Relaxed structures from a DFT study of interstitial O near the interface of SiO2 on 4H-SiC(11-20)

They can include metastable forms and reference structures, such as a clean host or a free molecule. Learned potentials proposed many of the starting structures, and made any amorphous part.

A periodic cell (C80H4O58Si106), relaxed in r2SCAN:
248
Lattice="10.6618 0 0 0 10.0772 0 0.455 0.5969 26.1351" pbc="T T T"
C 8.084 2.151 0.543
C 6.477 9.508 0.546
Si 2.832 0.149 0.639
C 2.834 2.066 0.596
Si 6.354 7.615 0.644
Si 8.148 0.259 0.654
Si 4.572 5.197 0.749
C 4.55 7.082 0.682
C 1.104 9.505 0.744
Si 1.032 2.602 0.791
Si 6.321 2.736 0.79
C 0.948 4.476 0.825
C 6.33 4.598 0.845
Si 9.928 5.233 0.895
C 10.091 7.095 0.91
Si 1.185 7.651 0.887
Si 5.479 0.134 2.149
Si 0.126 0.149 2.214
Si 3.701 2.656 2.201
Si 9.008 2.698 2.168
C 7.272 7.09 2.224
C 3.699 9.604 2.204
C 9.016 9.636 2.186
C 0.116 2.028 2.275
C 5.464 2.022 2.27
C 3.689 4.54 2.265
C 9.011 4.562 2.346
Si 1.918 5.145 2.315
Si 7.245 5.203 2.334
Si 3.724 7.702 2.266
Si 9.043 7.743 2.309
C 1.984 7.022 2.382
Si 8.132 0.167 3.748
C 8.129 2.053 3.741
C 6.364 9.594 3.724
Si 2.81 0.152 3.753
C 2.793 2.043 3.752
Si 1.01 2.659 3.807
Si 6.351 2.661 3.799
C 1.018 4.543 3.842
C 6.347 4.553 3.838
Si 4.579 5.182 3.805
C 4.612 7.082 3.791
C 9.918 7.089 3.839
Si 1.038 7.699 3.838
Si 6.379 7.711 3.772
C 1.032 9.588 3.758
Si 9.909 5.186 3.853
Si 0.135 0.148 5.311
Si 5.466 0.149 5.289
C 0.127 2.039 5.338
C 5.461 2.041 5.329
Si 3.683 2.666 5.306
Si 9.014 2.669 5.31
C 3.687 4.556 5.338
C 7.252 7.086 5.323
Si 3.701 7.707 5.323
C 3.69 9.596 5.3
C 9.016 9.604 5.3
C 9.015 4.555 5.366
Si 1.914 5.185 5.36
Si 7.241 5.189 5.358
C 1.924 7.082 5.363
Si 9.024 7.714 5.35
Si 8.126 0.155 6.846
C 2.793 2.046 6.846
C 6.35 9.599 6.838
Si 2.798 10.229 6.846
C 8.123 2.047 6.853
Si 1.015 2.669 6.876
Si 6.346 2.669 6.869
C 1.021 4.558 6.891
C 6.35 4.559 6.886
Si 4.577 5.19 6.872
Si 9.908 5.191 6.889
C 4.583 7.085 6.857
C 9.913 7.088 6.882
Si 1.028 7.71 6.884
Si 6.357 7.711 6.856
C 1.019 9.599 6.856
C 5.455 2.048 8.407
C 10.784 2.051 8.418
Si 3.677 2.671 8.389
Si 9.009 2.675 8.4
C 3.686 4.559 8.407
C 9.017 4.562 8.415
Si 1.912 5.192 8.422
Si 7.242 5.194 8.414
C 1.917 7.089 8.415
C 7.247 7.089 8.395
Si 3.692 7.711 8.39
Si 9.021 7.715 8.408
C 3.681 9.599 8.387
C 9.011 9.604 8.39
Si 5.458 10.231 8.386
Si 10.788 10.234 8.399
C 2.782 2.046 9.918
C 8.114 2.053 9.939
Si 4.579 5.191 9.942
Si 9.912 5.197 9.942
C 4.586 7.085 9.914
C 9.917 7.092 9.94
Si 1.027 7.718 9.946
Si 6.361 7.716 9.927
C 1.008 9.609 9.943
C 6.341 9.605 9.929
Si 2.786 10.23 9.928
Si 8.118 10.235 9.929
Si 1.008 2.677 9.964
Si 6.339 2.675 9.953
C 1.024 4.564 9.96
C 6.355 4.563 9.951
Si 3.662 2.67 11.45
Si 3.697 7.703 11.441
C 5.438 2.057 11.496
C 10.766 2.07 11.525
Si 8.996 2.682 11.477
C 3.69 4.552 11.476
C 9.028 4.569 11.473
Si 1.924 5.2 11.494
Si 7.251 5.197 11.48
C 1.922 7.094 11.474
C 7.273 7.095 11.456
Si 9.043 7.726 11.475
C 3.671 9.593 11.467
C 9 9.613 11.467
Si 5.436 10.242 11.468
Si 10.775 10.249 11.487
C 2.728 2.027 12.93
C 4.642 7.028 12.91
C 8.076 2.041 13.009
C 6.371 4.563 13.034
Si 4.59 5.151 13.019
Si 9.943 5.225 12.986
C 9.944 7.108 13.019
Si 1.063 7.737 13.024
Si 6.375 7.732 12.966
C 0.99 9.613 13.024
C 6.298 9.623 13.001
Si 2.756 10.225 13.002
Si 8.076 10.222 13.001
Si 1.011 2.717 13.077
Si 6.323 2.681 13.055
C 1.073 4.614 13.065
Si 3.844 7.673 14.404
Si 3.558 2.588 14.456
Si 8.966 2.728 14.455
C 9.031 4.609 14.492
Si 7.28 5.295 14.51
C 2.064 7.2 14.54
C 7.251 7.154 14.514
Si 9.009 7.701 14.542
C 3.712 9.515 14.491
C 8.978 9.555 14.483
Si 10.689 10.212 14.53
C 5.346 2.034 14.584
C 10.71 2.032 14.601
C 3.715 4.492 14.602
Si 1.984 5.32 14.613
Si 5.438 10.216 14.594
H 8.486 9.931 15.388
H 2.856 2.075 15.648
O 4.739 7.248 15.739
O 0.952 5.056 15.842
O 3.05 9.469 15.818
O 6.185 9.455 15.849
O 5.453 2.691 15.9
O 6.432 4.998 15.873
Si 10.007 5.32 15.927
O 9.691 6.929 15.869
O 0.553 9.457 15.881
O 8.437 2.344 15.978
O 0.326 2.436 16.007
Si 4.979 4.287 16.001
Si 6.272 7.807 15.98
Si 1.776 8.395 15.97
Si 9.67 2.821 16.951
O 9.585 4.439 17.232
O 4.347 4.652 17.428
O 6.881 7.467 17.445
O 1.659 7.58 17.35
O 9.671 2.1 18.358
O 8.545 9.006 18.796
Si 1.704 7.862 18.939
Si 7.129 8.196 18.884
Si 4.533 4.343 18.994
O 5.815 9.122 19.116
O 3.28 8.112 19.21
O 0.596 9.023 19.221
O 4.048 2.847 19.275
O 6.086 4.461 19.403
O 3.668 10.491 19.687
Si 9.779 9.303 19.826
Si 9.278 2.181 19.919
O 3.65 5.35 19.867
O 1.357 6.601 19.904
Si 4.384 9.085 19.863
O 7.732 2.557 20.133
Si 3.286 1.837 20.248
O 1.7 2.119 20.225
O 7.222 7.21 20.156
O 9.63 0.708 20.44
Si 6.871 3.811 20.665
O 10.132 3.254 20.762
Si 2.424 5.779 20.819
O 9.584 8.392 21.123
Si 0.965 3.056 21.322
O 7.777 4.966 21.323
O 1.675 4.5 21.444
O 4.602 8.687 21.411
Si 7.243 6.461 21.598
O 3.676 1.948 21.807
O 5.822 3.346 21.781
O 3.06 6.641 22.037
O 5.725 6.44 22.178
Si 4.447 7.41 22.391
Si 8.993 8.542 22.606
Si 4.981 2.309 22.666
O 8.207 7.126 22.729
O 0.999 2.347 22.791
O 5.815 0.975 22.957
O 7.92 9.682 23.004
O 10.309 8.889 23.493
Si 7.136 0.737 23.857
O 7.946 2.148 23.862
O 4.431 7.918 23.92
O 4.546 2.967 24.059
O 10.025 3.789 24.07
Si 0.849 3.164 24.18
O 2.217 4.047 24.363
O 7.596 4.622 24.44
Si 8.609 3.337 24.741
Si 10.348 9.42 25.002
Si 3.629 3.692 25.149
O 6.493 10.456 25.329
O 9.255 10.557 25.327
O 7.348 7.385 25.428
Si 3.973 8.346 25.393
Si 7.769 5.809 25.542
O 1.104 10.03 25.462
O 3.899 9.985 25.503
O 0.759 2.467 25.644
O 4.298 5.118 25.571
O 2.473 7.739 25.695
H 6.012 2.892 25.757
O 9.374 5.65 25.778
O 9.865 8.152 25.866
H 1.88 5.508 26.079

A periodic cell (C80H4O58Si106, charge -2), relaxed in r2SCAN:
248
Lattice="10.6618 0 0 0 10.0772 0 0.455 0.5969 26.1351" pbc="T T T"
Si 6.535 7.641 0.429
Si 2.778 0.161 0.631
C 2.829 2.093 0.603
C 8.087 2.164 0.563
C 6.416 9.593 0.623
Si 8.131 0.275 0.701
Si 4.6 5.252 0.703
C 4.599 7.137 0.676
Si 1.021 2.634 0.779
Si 6.312 2.719 0.818
C 0.893 4.521 0.762
Si 9.867 5.369 0.769
C 10.11 7.182 0.821
Si 1.17 7.691 0.835
C 1.067 9.522 0.781
C 6.312 4.549 0.871
Si 5.442 0.165 2.138
Si 9.013 2.749 2.142
Si 0.112 0.167 2.223
Si 3.698 2.698 2.189
C 3.672 4.578 2.23
C 7.271 7.095 2.193
Si 3.735 7.731 2.23
Si 9.044 7.752 2.221
C 3.667 9.637 2.207
C 9.004 9.657 2.234
C 5.442 2.045 2.304
C 0.109 2.06 2.272
C 9.017 4.618 2.282
Si 1.899 5.192 2.261
Si 7.243 5.23 2.297
C 1.998 7.051 2.359
Si 2.795 0.181 3.739
Si 8.12 0.194 3.744
C 8.126 2.092 3.735
Si 6.384 7.728 3.711
C 6.352 9.619 3.719
C 2.785 2.076 3.751
Si 1.005 2.696 3.786
Si 6.344 2.697 3.79
C 1.011 4.576 3.815
C 6.341 4.582 3.828
Si 4.57 5.217 3.763
Si 9.905 5.23 3.794
C 4.614 7.112 3.781
C 9.919 7.126 3.806
Si 1.041 7.726 3.794
C 1.025 9.621 3.777
Si 0.13 0.176 5.3
Si 5.464 0.171 5.267
C 0.123 2.07 5.333
C 5.458 2.066 5.332
Si 3.681 2.695 5.286
Si 9.011 2.703 5.285
C 3.684 4.585 5.321
C 9.015 4.589 5.337
Si 1.911 5.217 5.322
Si 7.238 5.223 5.325
C 1.924 7.111 5.348
C 7.253 7.117 5.305
Si 3.702 7.734 5.293
Si 9.024 7.743 5.309
C 3.687 9.624 5.298
C 9.011 9.634 5.309
Si 2.798 0.177 6.828
Si 8.126 0.182 6.832
C 2.792 2.072 6.842
C 8.123 2.076 6.847
Si 4.577 5.217 6.843
C 4.585 7.112 6.847
Si 6.361 7.737 6.826
C 6.35 9.625 6.835
Si 1.015 2.698 6.855
Si 6.346 2.697 6.852
C 1.021 4.586 6.874
C 6.352 4.586 6.874
Si 9.908 5.22 6.852
C 9.914 7.116 6.865
Si 1.03 7.737 6.856
C 1.02 9.626 6.858
C 5.457 2.073 8.404
C 10.787 2.076 8.413
Si 3.679 2.695 8.371
Si 9.011 2.7 8.38
C 3.69 4.584 8.396
C 9.021 4.588 8.399
Si 1.915 5.218 8.396
Si 7.245 5.219 8.39
C 1.92 7.114 8.405
C 7.25 7.114 8.384
Si 3.697 7.734 8.369
Si 9.026 7.74 8.383
C 3.685 9.623 8.383
C 9.014 9.629 8.388
Si 5.461 10.255 8.369
Si 10.791 10.258 8.386
C 2.787 2.068 9.913
C 8.119 2.076 9.933
Si 1.013 2.7 9.947
Si 6.343 2.697 9.937
C 1.03 4.588 9.949
C 6.36 4.587 9.942
Si 4.584 5.214 9.923
Si 9.916 5.22 9.919
C 4.592 7.108 9.908
C 9.923 7.115 9.929
Si 1.034 7.74 9.928
Si 6.367 7.738 9.909
C 1.013 9.632 9.94
C 6.346 9.628 9.924
Si 2.792 10.252 9.914
Si 8.124 10.257 9.916
Si 3.667 2.69 11.437
C 7.281 7.116 11.449
Si 3.706 7.723 11.43
C 5.444 2.077 11.491
C 10.773 2.091 11.521
Si 9.003 2.702 11.463
C 3.697 4.573 11.469
C 9.036 4.59 11.463
Si 1.93 5.22 11.478
Si 7.257 5.218 11.464
C 1.931 7.115 11.468
Si 9.052 7.746 11.459
C 3.679 9.614 11.463
C 9.007 9.633 11.462
Si 5.444 10.261 11.456
Si 10.784 10.268 11.476
C 2.736 2.046 12.925
C 4.651 7.047 12.91
C 8.084 2.059 13.002
Si 6.33 2.699 13.042
C 6.38 4.582 13.027
Si 4.598 5.17 13.009
Si 9.951 5.243 12.972
C 9.956 7.125 13.011
Si 6.386 7.749 12.957
Si 1.076 7.754 13.016
C 1 9.631 13.019
C 6.306 9.64 12.995
Si 2.767 10.242 12.994
Si 8.085 10.238 12.991
Si 1.018 2.736 13.068
C 1.083 4.633 13.058
Si 3.568 2.606 14.447
Si 8.973 2.744 14.446
Si 3.862 7.691 14.409
C 9.038 4.624 14.484
Si 7.287 5.312 14.501
C 2.078 7.217 14.542
C 7.264 7.173 14.509
Si 9.023 7.714 14.532
C 3.722 9.532 14.489
C 8.989 9.57 14.476
Si 10.699 10.228 14.519
C 5.356 2.05 14.573
C 10.717 2.048 14.596
C 3.727 4.509 14.6
Si 1.993 5.337 14.605
Si 5.45 10.231 14.585
H 8.499 9.945 15.381
H 2.873 2.094 15.643
O 4.766 7.276 15.747
O 0.961 5.064 15.834
O 3.061 9.488 15.818
O 6.202 9.48 15.844
O 5.472 2.702 15.889
O 6.439 5.015 15.867
Si 10.015 5.325 15.92
O 9.705 6.936 15.859
O 0.563 9.477 15.873
O 0.327 2.441 16.008
O 8.441 2.356 15.967
Si 4.99 4.295 16.002
Si 6.304 7.832 15.987
Si 1.785 8.414 15.973
Si 9.669 2.818 16.955
O 9.594 4.44 17.224
O 4.363 4.628 17.436
O 6.966 7.5 17.433
O 1.654 7.609 17.355
O 9.651 2.081 18.351
Si 7.191 8.133 18.934
Si 4.564 4.312 19.006
Si 1.742 7.83 18.957
O 8.629 8.894 18.981
O 5.88 9.069 19.132
O 3.318 8.107 19.181
O 3.955 2.873 19.317
O 0.64 8.957 19.335
O 6.134 4.315 19.353
O 3.783 10.489 19.618
Si 9.317 2.139 19.936
O 3.786 5.4 19.879
O 1.43 6.514 19.853
Si 4.434 9.057 19.855
Si 9.853 9.231 20.026
O 7.221 7.086 20.147
O 7.768 2.47 20.184
Si 3.312 1.769 20.28
O 1.714 1.973 20.272
O 9.703 0.689 20.471
O 10.194 3.246 20.709
Si 6.873 3.717 20.676
Si 2.504 5.736 20.806
Si 1.006 2.995 21.315
O 7.747 4.884 21.335
O 1.798 4.403 21.357
O 9.774 8.423 21.397
O 4.609 8.662 21.399
Si 7.219 6.382 21.621
O 5.774 3.279 21.745
O 3.726 1.799 21.832
O 3.056 6.628 22.032
O 5.694 6.405 22.172
Si 4.441 7.404 22.416
Si 5.02 2.221 22.7
O 8.204 7.011 22.713
O 0.998 2.333 22.788
Si 9.059 8.381 22.864
O 5.943 0.946 22.955
O 8.009 9.587 23.098
Si 7.237 0.675 23.916
O 8.115 2.038 23.863
O 4.394 7.975 23.899
O 10.214 8.392 23.97
O 4.556 2.909 24.063
O 10.065 3.79 24.125
Si 0.874 3.131 24.196
O 2.248 4.013 24.33
O 7.561 4.435 24.433
Si 8.661 3.256 24.784
Si 3.653 3.682 25.152
O 6.785 7.014 25.177
Si 3.999 8.363 25.416
O 6.493 10.522 25.356
O 4.323 5.111 25.538
Si 7.625 5.694 25.467
Si 10.011 8.95 25.521
O 3.867 10.011 25.495
O 9.398 10.542 25.501
O 0.817 2.412 25.64
O 0.947 9.766 25.611
O 9.248 5.73 25.701
O 2.53 7.71 25.716
H 5.996 2.837 25.806
O 8.446 8.422 25.793
H 1.878 5.523 26.032

A periodic cell (C80H4O58Si106, charge +2), relaxed in HSE06:
248
Lattice="10.6618 0 0 0 10.0772 0 0.455 0.5969 26.1351" pbc="T T T"
C 8.15 2.111 0.535
C 2.84 2.059 0.62
C 4.561 7.087 0.642
C 6.518 9.512 0.591
Si 2.876 0.188 0.715
Si 8.225 0.215 0.705
Si 4.601 5.179 0.731
C 10.086 7.253 0.74
Si 6.374 7.622 0.683
Si 1.047 2.614 0.757
Si 6.367 2.725 0.783
C 0.97 4.521 0.777
C 6.37 4.601 0.833
Si 9.966 5.326 0.823
Si 1.164 7.75 0.929
O 1.208 9.539 1.021
Si 5.531 0.154 2.178
Si 3.734 2.676 2.22
Si 9.053 2.721 2.157
C 3.713 4.565 2.249
C 7.299 7.108 2.233
C 3.74 9.617 2.214
C 9.096 9.658 2.233
C 0.172 2.034 2.259
C 5.5 2.04 2.264
C 9.067 4.618 2.288
Si 1.94 5.169 2.295
Si 7.282 5.221 2.333
Si 3.76 7.714 2.264
Si 9.059 7.778 2.273
Si 0.178 0.186 2.356
C 1.996 7.076 2.354
C 8.174 2.09 3.725
C 6.411 9.617 3.73
Si 2.86 0.176 3.793
Si 8.177 0.202 3.787
C 2.835 2.063 3.754
Si 1.06 2.688 3.817
Si 6.388 2.684 3.802
C 1.054 4.572 3.818
C 6.383 4.574 3.823
Si 4.613 5.2 3.804
Si 9.945 5.212 3.835
C 4.642 7.1 3.775
C 9.95 7.116 3.783
Si 6.413 7.732 3.79
C 1.081 9.609 3.813
Si 1.067 7.72 3.864
Si 5.51 0.172 5.308
C 0.164 2.066 5.328
C 5.501 2.062 5.32
Si 3.725 2.688 5.319
Si 9.051 2.699 5.314
C 3.722 4.576 5.324
C 9.051 4.584 5.34
C 7.286 7.106 5.316
Si 3.736 7.725 5.329
Si 9.054 7.737 5.339
C 3.736 9.613 5.305
C 9.055 9.628 5.309
Si 0.169 0.177 5.358
Si 1.95 5.202 5.361
Si 7.275 5.21 5.359
C 1.96 7.097 5.355
C 2.827 2.064 6.837
C 8.158 2.069 6.839
C 4.618 7.102 6.845
C 6.387 9.618 6.837
Si 2.835 0.172 6.86
Si 8.159 0.177 6.861
Si 1.051 2.691 6.883
Si 6.382 2.69 6.873
C 1.054 4.578 6.875
C 6.384 4.578 6.872
Si 4.612 5.208 6.874
Si 9.942 5.212 6.882
C 9.947 7.109 6.856
Si 1.06 7.729 6.89
Si 6.391 7.73 6.862
C 1.058 9.618 6.866
C 0.153 2.068 8.406
C 5.486 2.066 8.394
Si 3.71 2.689 8.39
Si 9.041 2.694 8.399
C 3.717 4.577 8.393
C 9.048 4.581 8.396
Si 1.944 5.21 8.42
Si 7.274 5.212 8.413
C 1.949 7.105 8.403
C 7.28 7.106 8.383
Si 3.723 7.727 8.389
Si 9.052 7.733 8.402
C 3.716 9.615 8.382
C 9.044 9.621 8.384
Si 5.489 10.25 8.391
Si 0.157 10.253 8.411
C 2.81 2.061 9.902
C 8.142 2.068 9.923
Si 6.368 2.691 9.948
C 1.052 4.58 9.944
C 6.383 4.579 9.937
Si 4.609 5.207 9.938
Si 9.941 5.213 9.936
C 4.617 7.1 9.899
C 9.947 7.107 9.922
Si 1.055 7.733 9.942
Si 6.39 7.731 9.923
C 1.038 9.624 9.936
C 6.371 9.62 9.918
Si 2.814 10.247 9.927
Si 8.146 10.251 9.927
Si 1.037 2.693 9.962
Si 3.688 2.684 11.439
C 7.301 7.108 11.44
Si 3.723 7.717 11.43
C 5.463 2.07 11.479
C 10.791 2.084 11.51
Si 9.022 2.695 11.47
C 3.715 4.566 11.459
C 9.052 4.582 11.457
Si 1.949 5.214 11.485
Si 7.277 5.211 11.474
C 1.949 7.107 11.459
Si 9.069 7.739 11.465
C 3.698 9.606 11.454
C 9.027 9.625 11.453
Si 5.461 10.256 11.458
Si 10.8 10.263 11.48
C 2.748 2.039 12.907
C 4.666 7.039 12.89
Si 6.398 7.745 12.949
C 8.1 2.051 12.993
Si 6.346 2.692 13.041
C 1.094 4.626 13.048
C 6.393 4.574 13.019
Si 4.613 5.163 13.006
Si 9.964 5.235 12.975
C 9.969 7.117 13.001
Si 1.085 7.749 13.011
C 1.013 9.625 13.006
C 6.32 9.635 12.983
Si 2.778 10.238 12.988
Si 8.098 10.232 12.987
Si 1.032 2.729 13.066
Si 3.58 2.6 14.431
Si 8.991 2.736 14.444
Si 3.863 7.69 14.381
C 9.045 4.616 14.479
Si 7.293 5.305 14.501
C 2.085 7.213 14.523
C 7.272 7.164 14.492
Si 9.032 7.706 14.526
C 3.724 9.531 14.48
C 8.999 9.562 14.463
Si 10.706 10.227 14.505
C 10.736 2.046 14.592
C 5.368 2.051 14.564
C 3.732 4.504 14.579
Si 2.003 5.333 14.595
Si 5.453 10.231 14.572
H 8.504 9.941 15.365
H 2.882 2.088 15.625
O 4.754 7.268 15.713
O 0.972 5.069 15.821
O 3.067 9.484 15.787
O 6.205 9.47 15.819
O 5.477 2.701 15.861
O 6.427 5.019 15.859
Si 10.028 5.32 15.912
O 9.705 6.927 15.85
Si 6.284 7.825 15.94
Si 1.79 8.421 15.942
O 0.57 9.477 15.855
O 8.473 2.344 15.967
O 0.352 2.439 15.98
Si 4.986 4.288 15.981
Si 9.707 2.814 16.935
O 9.623 4.429 17.218
O 1.643 7.63 17.334
O 4.317 4.601 17.411
O 6.888 7.487 17.406
O 9.71 2.078 18.345
Si 1.64 7.768 18.928
Si 7.043 8.117 18.883
Si 4.467 4.26 18.967
O 8.489 8.845 19.011
O 5.743 9.06 19.118
O 3.96 2.774 19.266
O 3.205 7.992 19.284
O 6.024 4.322 19.366
O 0.526 8.871 19.355
O 3.577 10.401 19.636
O 1.284 6.431 19.784
Si 4.309 9.01 19.849
Si 9.275 2.095 19.888
O 3.624 5.26 19.898
Si 9.738 9.182 19.988
O 7.721 2.452 20.084
O 6.996 7.043 20.082
Si 3.235 1.741 20.231
O 1.654 2.034 20.26
O 9.609 0.635 20.455
Si 6.822 3.67 20.603
O 10.082 3.167 20.79
Si 2.347 5.704 20.767
Si 0.921 2.998 21.318
O 7.635 4.866 21.312
O 9.627 8.38 21.401
O 4.537 8.651 21.419
O 1.63 4.435 21.454
Si 6.951 6.306 21.501
O 5.802 3.186 21.741
O 3.671 1.775 21.795
O 2.857 6.666 21.989
O 5.443 6.268 22.105
Si 4.277 7.36 22.345
Si 4.959 2.19 22.641
O 7.778 7.059 22.661
Si 8.772 8.29 22.74
O 0.996 2.304 22.804
O 5.851 0.905 23.009
O 8.011 9.625 23.192
O 1.674 9.713 23.398
Si 7.151 0.696 23.915
O 4.303 7.897 23.895
O 8.071 2.027 23.975
O 4.528 2.872 24.04
O 9.805 7.941 23.971
O 10.079 3.769 24.144
Si 0.887 3.118 24.18
C 1.04 9.414 24.263
O 2.236 4.016 24.394
O 7.644 4.572 24.468
Si 8.663 3.299 24.776
Si 3.664 3.644 25.131
Si 10.1 8.707 25.326
Si 3.983 8.379 25.379
O 6.512 10.443 25.396
Si 7.808 5.793 25.539
O 7.51 7.427 25.503
O 3.788 10.023 25.538
O 0.854 2.34 25.622
O 4.339 5.064 25.563
O 9.461 10.153 25.558
H 6.058 2.892 25.741
O 9.419 5.69 25.722
O 2.407 7.947 25.698
H 1.937 5.512 26.033

A periodic cell (C80H4O58Si106, charge +1, net moment 1 μB), relaxed in HSE06:
248
Lattice="10.6618 0 0 0 10.0772 0 0.455 0.5969 26.1351" pbc="T T T"
C 8.14 2.107 0.543
C 2.834 2.056 0.626
C 6.509 9.507 0.598
Si 2.865 0.178 0.719
Si 8.225 0.2 0.7
Si 4.597 5.183 0.736
C 4.556 7.085 0.656
C 10.076 7.267 0.727
Si 6.365 7.614 0.672
Si 1.041 2.622 0.762
Si 6.363 2.721 0.788
C 0.959 4.526 0.779
C 6.36 4.591 0.841
Si 9.957 5.359 0.813
Si 1.148 7.737 0.898
O 1.212 9.546 1.03
Si 9.048 2.724 2.149
Si 5.524 0.148 2.174
Si 3.728 2.675 2.219
C 7.297 7.106 2.228
Si 9.066 7.774 2.241
C 3.734 9.617 2.226
C 9.094 9.658 2.24
Si 0.177 0.181 2.346
C 0.167 2.034 2.264
C 5.492 2.036 2.271
C 3.704 4.564 2.254
C 9.065 4.619 2.288
Si 1.931 5.179 2.289
Si 7.28 5.22 2.327
Si 3.75 7.712 2.261
C 1.987 7.084 2.353
C 8.17 2.09 3.727
C 6.409 9.615 3.732
Si 2.854 0.174 3.792
Si 8.176 0.2 3.78
C 2.829 2.063 3.759
Si 1.054 2.69 3.813
Si 6.384 2.684 3.799
C 1.049 4.574 3.82
C 6.379 4.573 3.825
Si 4.608 5.201 3.8
Si 9.939 5.216 3.827
C 4.638 7.101 3.778
C 9.943 7.119 3.783
Si 6.412 7.73 3.778
C 1.075 9.611 3.817
Si 1.061 7.72 3.853
Si 5.507 0.171 5.301
C 0.16 2.067 5.331
C 5.497 2.062 5.323
Si 3.721 2.688 5.315
Si 9.047 2.699 5.308
C 3.718 4.577 5.327
C 9.048 4.585 5.341
C 7.282 7.106 5.316
Si 3.733 7.724 5.324
Si 9.052 7.736 5.329
C 3.733 9.613 5.31
C 9.05 9.629 5.313
Si 0.165 0.177 5.353
Si 1.946 5.204 5.354
Si 7.271 5.21 5.353
C 1.955 7.099 5.355
C 2.823 2.065 6.84
C 8.155 2.07 6.841
C 4.615 7.103 6.847
C 6.384 9.618 6.838
Si 2.832 0.172 6.857
Si 8.157 0.177 6.856
Si 1.047 2.692 6.878
Si 6.379 2.69 6.868
C 1.05 4.579 6.876
C 6.381 4.579 6.874
Si 4.608 5.209 6.869
Si 9.938 5.213 6.876
C 9.943 7.11 6.856
Si 1.057 7.729 6.884
Si 6.388 7.73 6.855
C 1.055 9.619 6.868
C 0.15 2.069 8.408
C 5.484 2.067 8.395
Si 3.707 2.689 8.387
Si 9.038 2.695 8.395
C 3.715 4.577 8.394
C 9.046 4.582 8.397
Si 1.941 5.211 8.416
Si 7.272 5.212 8.408
C 1.946 7.106 8.404
C 7.277 7.107 8.383
Si 3.721 7.728 8.385
Si 9.05 7.734 8.397
C 3.713 9.616 8.383
C 9.041 9.622 8.385
Si 5.487 10.25 8.386
Si 0.154 10.254 8.407
C 2.807 2.062 9.903
C 8.14 2.069 9.924
Si 6.365 2.692 9.944
C 1.05 4.581 9.945
C 6.381 4.58 9.937
Si 4.607 5.208 9.934
Si 9.938 5.213 9.932
C 4.615 7.101 9.9
C 9.945 7.108 9.922
Si 1.053 7.734 9.939
Si 6.388 7.732 9.919
C 1.036 9.626 9.936
C 6.369 9.621 9.918
Si 2.812 10.247 9.925
Si 8.144 10.252 9.924
Si 1.034 2.694 9.959
Si 3.686 2.685 11.437
C 7.299 7.109 11.44
Si 3.722 7.718 11.429
C 5.461 2.071 11.479
C 10.789 2.085 11.511
Si 9.02 2.696 11.467
C 3.713 4.567 11.46
C 9.051 4.584 11.456
Si 1.948 5.215 11.483
Si 7.275 5.212 11.471
C 1.948 7.108 11.46
Si 9.068 7.74 11.462
C 3.696 9.608 11.454
C 9.025 9.627 11.453
Si 5.459 10.257 11.455
Si 10.799 10.264 11.478
C 2.746 2.04 12.907
C 4.665 7.041 12.892
Si 6.397 7.745 12.948
C 8.098 2.052 12.993
Si 6.344 2.693 13.038
C 1.093 4.627 13.048
C 6.392 4.576 13.018
Si 4.612 5.164 13.005
Si 9.963 5.236 12.973
C 9.968 7.118 13.001
Si 1.086 7.75 13.011
C 1.012 9.626 13.005
C 6.318 9.636 12.981
Si 2.777 10.239 12.987
Si 8.097 10.232 12.985
Si 1.03 2.73 13.064
Si 3.58 2.603 14.43
Si 8.989 2.737 14.443
Si 3.863 7.692 14.383
C 9.044 4.617 14.478
Si 7.292 5.306 14.499
C 2.085 7.215 14.526
C 7.271 7.166 14.491
Si 9.031 7.706 14.525
C 3.723 9.533 14.479
C 8.998 9.562 14.462
Si 10.706 10.227 14.504
C 10.734 2.047 14.591
C 5.367 2.052 14.561
C 3.732 4.505 14.58
Si 2.003 5.335 14.595
Si 5.452 10.233 14.568
H 8.505 9.941 15.365
H 2.884 2.09 15.626
O 4.758 7.272 15.714
O 0.971 5.068 15.819
O 9.705 6.926 15.848
O 3.067 9.487 15.786
O 6.206 9.475 15.815
O 5.478 2.701 15.858
O 6.428 5.019 15.856
Si 10.027 5.319 15.912
Si 6.288 7.831 15.944
Si 1.791 8.422 15.95
O 0.57 9.479 15.853
O 8.472 2.344 15.965
O 0.35 2.439 15.979
Si 4.987 4.288 15.984
Si 9.704 2.81 16.939
O 9.621 4.427 17.215
O 1.645 7.638 17.342
O 4.323 4.601 17.411
O 6.903 7.496 17.402
O 9.708 2.071 18.343
Si 1.646 7.776 18.942
Si 7.053 8.108 18.894
Si 4.471 4.26 18.973
O 8.499 8.83 19.033
O 5.753 9.052 19.12
O 3.929 2.787 19.264
O 3.21 8.014 19.283
O 6.03 4.292 19.359
O 0.523 8.868 19.364
O 3.62 10.414 19.646
O 1.301 6.431 19.784
Si 9.283 2.088 19.895
O 3.647 5.285 19.887
Si 4.324 9.011 19.867
Si 9.742 9.169 20.027
O 7.729 2.445 20.084
O 6.991 7.012 20.065
Si 3.237 1.742 20.246
O 1.653 2.009 20.264
O 9.614 0.631 20.459
Si 6.828 3.66 20.61
O 10.096 3.17 20.775
Si 2.367 5.706 20.77
Si 0.931 2.99 21.318
O 7.643 4.86 21.304
O 1.656 4.422 21.425
O 9.636 8.37 21.429
O 4.556 8.639 21.426
Si 6.958 6.302 21.504
O 5.809 3.178 21.744
O 3.675 1.796 21.802
O 2.873 6.658 21.993
O 5.446 6.253 22.093
Si 4.29 7.353 22.365
O 7.779 7.063 22.648
Si 4.966 2.188 22.658
O 0.999 2.316 22.801
Si 8.796 8.278 22.792
O 5.852 0.902 23.02
O 8.005 9.62 23.182
O 1.934 9.618 23.531
Si 7.162 0.686 23.923
O 4.356 7.865 23.913
O 8.061 2.032 23.97
O 4.534 2.882 24.047
O 9.754 7.894 24.039
C 0.885 9.65 24.01
O 10.072 3.76 24.145
Si 0.879 3.105 24.188
O 2.232 4.004 24.398
O 7.629 4.562 24.47
Si 8.656 3.295 24.783
Si 3.659 3.642 25.139
Si 10.296 8.833 25.224
Si 3.972 8.368 25.38
O 6.515 10.451 25.403
Si 7.792 5.789 25.537
O 7.433 7.395 25.484
O 0.843 2.346 25.638
O 4.332 5.061 25.572
O 3.812 10.01 25.566
O 9.446 10.172 25.572
O 9.395 5.667 25.737
O 2.437 7.887 25.721
H 6.047 2.883 25.753
H 1.932 5.516 26.038
